{"formula": "amorphous InGaZnO4 (cooled at 3 K/ps)", "case": "O atom (neighbours Ga at 1.86 Å (which has 3 O), Zn at 1.93 Å (4 O), In at 2.15 Å (5 O); 2.1 Å from the defect) at an O vacancy (charge 0; the missing O was bonded to 3 Ga; nearest metals Ga at 1.7 Å, Ga at 1.9 Å, Ga at 2.4 Å, Ga at 2.8 Å and Zn at 3.3 Å)", "xc": "r²SCAN", "remark": "not checked against measurements; a learned potential made the glass; with the core hole its sign may differ", "initial-state chemical shift of the O 1s binding energy from its mean in the defect-free film [eV]": -0.24, "initial-state oxygen 1s core-electron binding energy minus that of the same atom without the defect [eV]": -0.42}